{"compound": "KAgClF", "space_group": "P63mc", "method": "r²SCAN+rVV10", "electron density of states mass [m_e]": 0.43, "effective density of conduction states at 300 K [per cm³]": 7.1e+18, "distance to the next conduction band [eV]": 0.78, "hole mass [m_e]": 1.7, "hole density of states mass [m_e]": 4.4, "effective density of valence states at 300 K [per cm³]": 2.3e+20}
{"compound": "Tl3SnV2F9", "space_group": "P-3m1", "method": "r²SCAN+U", "electron density of states mass [m_e]": 2.3, "effective density of conduction states at 300 K [per cm³]": 8.7e+19, "distance to the next conduction band of its spin [eV]": 0.05, "hole density of states mass [m_e]": 44, "effective density of valence states at 300 K [per cm³]": 7.4e+21, "distance to the next valence band of its spin [eV]": 0.00}
{"compound": "LiPbPuCl6", "space_group": "P-31c, No. 163", "method": "r²SCAN+rVV10", "electron density of states mass [m_e]": 11, "effective density of conduction states at 300 K [per cm³]": 9.3e+20, "distance to the next conduction band of its spin [eV]": 0.00, "distance to the conduction bottom of the other spin [eV]": 1.54, "hole density of states mass [m_e]": 25, "effective density of valence states at 300 K [per cm³]": 3.2e+21}
{"compound": "Sr5Ti5O13", "space_group": "P-1, No. 2", "method": "r²SCAN+U", "electron density of states mass [m_e]": 1.6, "effective density of conduction states at 300 K [per cm³]": 5.3e+19, "distance to the next conduction band of its spin [eV]": 0.03, "hole mass [m_e]": 1.1, "hole density of states mass [m_e]": 2.5, "effective density of valence states at 300 K [per cm³]": 9.9e+19}
{"compound": "K2MgCdSb2", "space_group": "P-4m2", "method": "r²SCAN+rVV10", "electron density of states mass [m_e]": 0.20, "effective density of conduction states at 300 K [per cm³]": 2.3e+18, "distance to the next conduction band [eV]": 0.76, "hole mass [m_e]": 0.47, "hole density of states mass [m_e]": 3.4, "effective density of valence states at 300 K [per cm³]": 1.6e+20}
{"compound": "BaBeH4", "space_group": "P42/nmc", "method": "r2SCAN", "electron density of states mass [m_e]": 1.6, "effective density of conduction states at 300 K [per cm³]": 5e+19, "distance to the next conduction band [eV]": 0.00, "hole mass [m_e]": 1.2, "hole density of states mass [m_e]": 3.4, "effective density of valence states at 300 K [per cm³]": 1.6e+20}
{"compound": "Ba2SiSe4", "space_group": "P21/m", "method": "r²SCAN+rVV10", "electron density of states mass [m_e]": 1.5, "effective density of conduction states at 300 K [per cm³]": 4.7e+19, "distance to the next conduction band [eV]": 0.06, "hole mass [m_e]": 0.68, "hole density of states mass [m_e]": 1.8, "effective density of valence states at 300 K [per cm³]": 6.2e+19}
{"compound": "PaOTeI", "space_group": "R3m, No. 160", "method": "r²SCAN+rVV10", "electron density of states mass [m_e]": 7.9, "effective density of conduction states at 300 K [per cm³]": 5.5e+20, "distance to the next conduction band [eV]": 0.42, "hole mass [m_e]": 1.0, "hole density of states mass [m_e]": 2.0, "effective density of valence states at 300 K [per cm³]": 7.2e+19}
{"compound": "SeF", "space_group": "P1, No. 1", "method": "r²SCAN+rVV10", "electron density of states mass [m_e]": 1.3, "effective density of conduction states at 300 K [per cm³]": 3.8e+19, "distance to the next conduction band [eV]": 0.59, "hole mass [m_e]": 2.2, "hole density of states mass [m_e]": 5.4, "effective density of valence states at 300 K [per cm³]": 3.1e+20}
{"compound": "In3Te3I", "space_group": "Pnma, No. 62", "method": "r²SCAN+rVV10", "electron density of states mass [m_e]": 0.34, "effective density of conduction states at 300 K [per cm³]": 5.1e+18, "distance to the next conduction band [eV]": 0.00, "hole mass [m_e]": 2.5, "hole density of states mass [m_e]": 5.5, "effective density of valence states at 300 K [per cm³]": 3.2e+20}
{"compound": "NpTa4O12", "space_group": "I4/mmm", "method": "r2SCAN", "electron density of states mass [m_e]": 14, "effective density of conduction states at 300 K [per cm³]": 1.4e+21, "distance to the next conduction band of its spin [eV]": 0.00, "distance to the conduction bottom of the other spin [eV]": 0.46, "hole mass [m_e]": 37, "hole density of states mass [m_e]": 20}
{"compound": "LiVPO4", "space_group": "Cmcm, No. 63", "method": "r²SCAN+U", "electron density of states mass [m_e]": 1.4, "effective density of conduction states at 300 K [per cm³]": 4.2e+19, "distance to the next conduction band of its spin [eV]": 0.25, "hole mass [m_e]": 12, "hole density of states mass [m_e]": 11, "effective density of valence states at 300 K [per cm³]": 9.6e+20}